Formula, Symmetry, System, Method, Remark, Result
Si-Si scission by OH⁻(aq) (Si model cluster: SiH₂(SiH₃)-SiH₃), -, "1 explicit waters beyond the reactants, c(etchant) = 1 mol/L, associative", DLPNO-CCSD(T)/CBS//B3LYP-D4 plus ωB97M-V/SMD solvation, "this method missed its lab check; with so few waters the separated reactants lie too high, so the etchant seems too reactive", "Gibbs energy of the reactant complex relative to the separated reactants (25 °C) 27.1 kJ/mol; Gibbs energy of the first intermediate relative to the separated reactants (adduct, 25 °C) 11.4 kJ/mol; Gibbs energy of the second transition state relative to the separated reactants (Si-Si breaks, 25 °C) 19.5 kJ/mol; Gibbs energy of the second intermediate relative to the separated reactants (with the bond broken and a new group on the center, 25 °C) 10.4 kJ/mol; Gibbs energy of the third transition state relative to the separated reactants (H transfer, 25 °C) 11.9 kJ/mol; Gibbs energy of the product complex relative to the separated reactants (25 °C) -76.6 kJ/mol"
amorphous La2Si2O7, -, "reaction La-O + NH3 → La-NH2 + H-O of one molecule with one La-O bond, at one 2.64 Å bond picked as typical, with the attacked La bonded to 8 O, and the leaving O to 1 Si and 3 La at angles of 94°, 98° and 113° to the bond", r2SCAN on r2SCAN+rVV10 geometries, not checked against measurements; a learned potential made the glass; the search is unsure in glasses with a metal, energy of the molecule beside the bond before it reacts (relative to the free gas and the empty glass) 0.42 eV
m-HfO₂, -, "Nb–Lu complex (NbHf–LuHf), ground-state structure at each charge state q", HSEsol, the supercell may bias an open shell's anisotropy; not checked against measurements, "lowest principal value of the elastic dipole (positive if it expands the crystal) (charge +1, Fermi level at the valence band top) -0.7 eV; middle principal value of the elastic dipole (positive if it expands the crystal) (charge +1, Fermi level at the valence band top) 0.6 eV; highest principal value of the elastic dipole (positive if it expands the crystal) (charge +1, Fermi level at the valence band top) 2.5 eV"
aqueous cleavage of the Si-O bond of Si(OH)₂-O in the ring Si(OH)₂O(SiH₂O)₃ (a cluster model of SiO₂) by H₂PO₄⁻, -, "3 additional explicit water molecules, 1 M etchant, associative pathway, not the lowest path found", ωB97M-V/C-PCM//B3LYP-D4, this method missed its lab check, Gibbs energy barrier at 25 °C (largest rise from the reactants or any minimum reached first) 71.3 kJ/mol
C₂H₄_ads on iridium (100), -, -, rev-vdW-DF2, this method missed its lab check on binding energies, harmonic free energy of adsorption at 10 Pa (200 °C) -0.46 eV; harmonic free energy of adsorption at 10 Pa (300 °C) -0.21 eV; harmonic free energy of adsorption at 10 Pa (400 °C) 0.04 eV
Nb→Rh substitution (Nb in place of Rh) at the Σ3 (112)[11̄0] symmetric tilt GB in CsCl-structure RhAl, -, 1 solute atom per 0.87 nm², DFT-PBEsol, not checked against measurements, Rice-Wang change in the work of separation per solute atom (negative if embrittling) (solute at its most stable site on either fracture surface) 0.21 eV
clean palladium (111) surface, -, "ordered monolayer of the amine C8H19N (R-NH2 → RNH2*, R = octyl), Γ = 3.81 molecules nm⁻², 1/cell", BEEF-vdW on rev-vdW-DF2 geometries, not checked against measurements; r2SCAN+rVV10's magnetism here may be an artefact, "reaction energy per molecule (from the uncoated surface and the gas, negative if favourable) -1.00 eV; work function of the uncoated surface 5.47 eV"
"diamond(100)-(2×1), with one H on each dimer atom, after adsorbing 1.0 O per nm²", -, "removal of one surface atom as CH(g), 1.01 nm^2 surface supercell", RPBE//r2SCAN+rVV10, "not checked against measurements; a rebuilt layer, which a real surface needn't reach; an upper bound", "removal energy (at the easiest site found, with any ligands taken from the surface) 7.71 eV"
α-cristobalite SiO₂(101) surface with 4.9 single silanol groups per nm², -, "Al atom (in C4H10AlO3; bonded to 2 C, and to 2 O of the surface) of the adsorbed product of the step O-AlEt2* + O3 → O-AlEt(CH2CH2-OOOH)* (earlier: AlEt3 monomer binds at O-H and loses Et as C2H6), surface coverage 0.61 nm⁻²", PBEsol ΔSCF on r2SCAN+rVV10 geometries, "its lab check passed, but had no case like this; its calibration, in a metal, may not carry over; the product may have lower forms", "core-level Al 2p3/2 binding energy (from the vacuum level of the adsorbate-free surface, calibrated to one measured line) 78.93 eV"
gaseous Ir(MeCp)(cod), -, "name: (1,5-cyclooctadiene)(methylcyclopentadienyl)iridium", G0W0@ωB97X-D3(BJ)//ωB97X-D3(BJ), not checked against measurements, "binding energy of occupied level 13 (counted from the highest, with levels of like energy grouped) 12.6 eV; binding energy of occupied level 14 (counted from the highest, with levels of like energy grouped) 12.9 eV; binding energy of occupied level 15 (counted from the highest, with levels of like energy grouped) 13.0 eV; binding energy of occupied level 16 (counted from the highest, with levels of like energy grouped) 13.6 eV; binding energy of occupied level 17 (counted from the highest, with levels of like energy grouped) 14.0 eV; binding energy of occupied level 18 (counted from the highest, with levels of like energy grouped) 14.6 eV"
3C-SiC, F-43m, "Li on C's site, charge +1, 2 unpaired electrons, Li relaxed off the site, like an interstitial beside a vacancy, no free-carrier scattering, 1e20 defects/cm³", HSE06 (partly with r2SCAN force constants) + T-matrix and Boltzmann transport, "the same calculation in r2SCAN missed its lab check on dopants that give free carriers; leaves out scattering by the defect's spin or reorientation; may not be converged in the phonon mesh; from a small supercell, whose images affect the defect strongly; rough, as a distortion around the defect is nearly unstable", lattice thermal conductivity at 300 K (with only the defect's mass change) 533 W/(m K)
BN, F-43m, "C on N's site next to a vacancy of B, charge 0, spin 1, about C3v symmetry, nucleus: B with 4 N at 1.53 to 1.58 Å, 1.53 Å from the atom with the most spin, mean of 3 alike", DFT-HSE06, "the sign means little, as η is near 1", quadrupole coupling eQVzz/h of ¹¹B 0.29 MHz; field-gradient asymmetry η 0.90
glassy GeO₂, -, "reaction Ge-O + CH3OH → Ge-OCH3 + H-O of one molecule with one Ge-O bond, for one 1.77 Å Ge–O bond chosen for its low-energy transition state, attacked Ge coordinated by 4 O, leaving O by 2 Ge, Ge–O–Ge angle 124°", r2SCAN+rVV10, a learned potential made the glass; other bonds change too, zero-point correction to the energy of the molecule beside the bond before it reacts (relative to the free gas and the empty glass) 0.08 eV
bare Co(0001) surface, -, "Mo atom (in C5MoO5; bonded to 5 C, and to 3 Co of the surface) of the adsorbed product of the step Mo(CO)6 → Mo(CO)5* + CO*, surface coverage 1.19 nm⁻²", RPBE ΔSCF on r2SCAN+rVV10 geometries, not checked against measurements; the product may have lower forms; less sure for a transition metal in a compound, "core-level Mo 3d5/2 binding-energy shift (relative to Mo bonded to 6 C in gaseous hexacarbonylmolybdenum, after adding the adsorbate-free surface's work function) -2.26 eV"
reaction Ir(PF₃)* → Ir* + PF₃* on Si-terminated IrSi(011) (axes b < a < c) precovered with 16.5 Si per nm², -, cell cross-section 1.57 nm^2, harmonic transition-state theory on rev-vdW-DF2, "this method missed its lab check on clean surfaces' barriers; the surface itself rearranges; only an estimate, as no saddle converged", "log10 of the backward rate constant in s⁻¹ (300 °C, per site at unit coverages) 8.9"
ZnF2(110) with one added ZnF2 unit, -, "ligand transfer F* + SiCl2(CH3)2 → Cl* + SiFCl(CH3)2, which hands Cl to the added Zn atom (originally bonded to 5 F), 1.65 nm² cell", ωB97M-V//r2SCAN+rVV10, r2SCAN+rVV10 missed its lab check on barriers; the product has a lower form, "overall barrier (largest rise from any state to a later one, desorption included) 1.26 eV"
gaseous Nb(NH2)5, -, name: pentaamidoniobium, CCSD(T)//ωB97X-D3(BJ), not checked against measurements, adiabatic ionization energy 7.58 eV; adiabatic electron affinity 0.67 eV; anion vertical detachment energy 1.20 eV
a-In-Ga-O (cation ratio In:Ga = 1:2), -, "O atom (neighbours Ga at 1.75 Å (which has 3 O), In at 2.15 Å (5 O), In at 2.26 Å (7 O); 2.79 Å from the defect) at an O vacancy (charge +2; the missing O was bonded to 2 Ga; nearest metals Ga at 2.2 Å, Ga at 2.7 Å, Ga at 2.9 Å, In at 3.4 Å and In at 3.5 Å), smeared by 1 eV, energy axis anchored to the peak position measured for ZnO", LAK with a full core hole on r2SCAN geometries, not checked against measurements; a learned potential made the glass, peak cross-section of the O K-edge absorption (1st of 7 peaks) 0.47 Mb; peak cross-section of the O K-edge absorption (2nd of 7 peaks) 0.76 Mb; peak cross-section of the O K-edge absorption (3rd of 7 peaks) 0.84 Mb; peak cross-section of the O K-edge absorption (4th of 7 peaks) 0.51 Mb; peak cross-section of the O K-edge absorption (5th of 7 peaks) 0.67 Mb; peak cross-section of the O K-edge absorption (6th of 7 peaks) 0.49 Mb
clean (010) face of beta-Ga₂O₃, -, "etch step *GaBr2 + HBr(g) → *GaBr2-Br + H (on 1 O) (HBr splitting its H-Br bond; once the site has reacted with 2 HBr), supercell cross-section 1.37 nm²", HSE06-D3(BJ)//r2SCAN+rVV10, "not checked against measurements; the surface is metastable, as it has a lower form", adsorption energy before reaction (negative if bound) -0.41 eV
clean tantalum (110) surface, -, "ordered monolayer of the phosphonic acid C8H19O3P (R-PO(OH)2 → RPO3* + H2, R = octyl), Γ = 4.35 molecules nm⁻², 1/cell", BEEF-vdW on rev-vdW-DF2 geometries, this kind of calculation missed its lab check; such changes were mostly too negative, change in work function on coating -2.06 eV
the reactant complex of the gas-phase ligand exchange TaH3Br2 + BH3 → TaH4Br + BH2Br, -, singlet, r2SCAN-D4//ωB97X-D3(BJ), not checked against measurements, enthalpy at 298 K relative to the separated reactants -219.1 kJ/mol
TiAlN₂, "I4₁/amd, #141", "one C atom captured by the Ti monovacancy, C bonded to 1 N atoms, one Al shifted from its own site to the Ti sublattice, host N off-site", RPBE on rescaled r2SCAN geometries, "not checked against measurements; a site further from the vacancy may bind it more; the lone vacancy reconstructs, with one Al atom moved from its own site to a site of Ti", "binding energy of interstitial C to the vacancy (positive if they attract, without zero-point energy) 0.05 eV; binding energy of interstitial C to the vacancy (positive if they attract, with zero-point energy from r2SCAN) 0.05 eV"
otherwise hydrogen-terminated Ge(001) 2x1 surface, -, "reaction H* + Cl* → HCl(g) (recombinative desorption) at neighbouring atoms of two dimers in one row (Ge-H and Sn-Cl), periodic surface cell, 2.56 nm²", r2SCAN+rVV10, not checked against measurements, reaction energy (to the separated products) 2.15 eV
(0001)-oriented beta-Si₃N₄ with surface concentrations of 6.0 NH₂/nm2 and 6.0 NH/nm2, -, "reaction N-H* + SiMe(OMe)3 → N-SiMe(OMe)2* + MeOH (first ligand exchange), slab area 1.50 nm² per cell", HSE06-D3(BJ)//r2SCAN+rVV10 with a CCSD(T) cluster correction, not checked against measurements, "adsorption energy before reaction (negative if bound) -0.69 eV; reaction energy (from the separated reactants to the separated products) -0.15 eV; reaction energy (from the separated reactants to the adsorbed products, before desorption) -0.25 eV; desorption energy of the gaseous product 0.09 eV"
zincblende GaAs, "F4̄3m, #216", "Au-on-Ga substitution (AuGa), charge +1, spin 3/2, about C3v symmetry, nucleus: Au with 4 As at 2.51 to 2.53 Å, part of the defect and with the most spin", DD-PBE0 on HSE06 geometries, the ground state is unsure, net spin on the atom (in its Voronoi cell) 0.409 electrons
N(CH₃)₂ elimination from Al(N(CH₃)₂)3* to Al(N(CH₃)₂)2* + N(CH₃)₂* on Al/Sc-terminated Al₃Sc(111) with an I precoverage of 5.4 per nm², -, cell cross-section 2.03 nm^2, optB88-vdW//rev-vdW-DF2, the same calculation in rev-vdW-DF2 missed its lab check on clean surfaces' barriers; the surface itself rearranges, activation barrier from the adsorbed reactant 1.03 eV
amorphous Ga-Zn oxide (Ga:Zn = 2:1), -, "O atom (bonded to 2 Ga and 1 Zn at 1.81 to 1.92 Å), defect-free, quenched sample 7", LAK on r2SCAN geometries, such values missed their lab check; a learned potential made the glass, quadrupole coupling C_Q of ¹⁷O 5.52 MHz
a-In-Zn-O (cation ratio In:Zn = 1:5), -, "O atom (bonded to 1 In and 3 Zn; 3.07 Å from the defect) at an O vacancy holding one H (charge +1; as H on metal; the missing O was bonded to 4 Zn; nearest metals Zn at 1.9 Å, Zn at 2.0 Å, Zn at 2.2 Å, Zn at 2.3 Å and Zn at 2.7 Å)", LAK on r2SCAN geometries, such values missed their lab check; a learned potential made the glass, quadrupole coupling C_Q of ¹⁷O 1.07 MHz
O-vacancy defect near the interface between HfSiO₄ and Si(001), -, "depth 2.9 Å in a-HfSiO₄ from interface 2, the lower face of Si(001), with 3 Hf nearest neighbours", DFT-HSE06, one site in one model; includes a wider rearrangement of the stack; not converged with the cell's size; a lower structure may be missing; this method missed its lab check; includes rebonding, mass-weighted displacement ΔQ between the charge states (+2/0) 20.1 amu^½ Å
protonolysis reaction RuH₂Cl₂(g) + H₂(g) → RuH₃Cl(g) + HCl(g), -, -, ωB97X-D3(BJ), "a species has a lower, rearranged form; a species is a high-lying singlet, not what would really form", reaction entropy at 298 K and 1 bar 18.8 J/(mol K); zero-point contribution to the reaction enthalpy 7.9 kJ/mol
a-Ga-Zn-O (cation ratio Ga:Zn = 1:5), -, "O atom (bonded to 1 Ga and 3 Zn; 2.97 Å from the defect) at an O vacancy (charge 0; the missing O was bonded to 1 Ga and 2 Zn; nearest metals Ga at 1.5 Å, Zn at 1.5 Å, Zn at 1.8 Å, Ga at 3.1 Å and Zn at 3.2 Å)", DFT-r2SCAN, not checked against measurements; a learned potential made the glass; with the core hole its sign may differ, initial-state O 1s binding-energy shift (relative to its element's mean in the defect-free film) 0.46 eV; initial-state O 1s binding-energy shift (relative to the same atom without the defect) 0.14 eV
"fluorinated rutile SnO2(110), with 9.3 F per nm²", -, "reaction Sn* + 4 F* + NMe3(g) → Sn vacancy + SnF4(NMe3)(g) at a top Sn atom (originally bonded to 5 O and 1 F), 1.29 nm² cell", HSE06-D3(BJ)//r2SCAN+rVV10, not checked against measurements; sensitive to the slab's thickness, overall reaction energy per atom removed 4.28 eV